Q: What does HSE06 give for nitrogen substituting for carbon with added hydrogen close to the interface of SiO$_{2}$ with the (0001) and (000-1) faces of 4H-SiC (3.9 Å from the SiO$_{2}$/4H-SiC(0001) Si-face interface (interface 1), on the 4H-SiC side) (remark: one site in one model; shallow levels aren't counted; the passivant doesn't stay bonded at the defect; its depth differs with its charge)?
A: The lowest-formation-energy charge state with the Fermi level at the valence band edge of 4H-SiC is 2 e and the equilibrium charge state at E$_{F}$ = E$_{C}$ in 4H-SiC is 0.00 e.